According to HSE06, CaMn$_{3}$O$_{4}$ (Pmn2$_{1}$, no. 31) has a cell volume per atom of 14.1 Å³ per atom.
According to r2SCAN+rVV10, DyAlBr6 (P312) has a cell volume per atom of 30.8 Å³ per atom.
At the r2SCANh level, CrNb$_{9}$O$_{7}$ (P4/mmm, no. 123) shows a cell volume per atom of 12.9 Å³ per atom.
At the r2SCAN+rVV10 level, ErY3Cu4Ge4 (P3m1) shows a cell volume per atom of 18.6 Å³ per atom.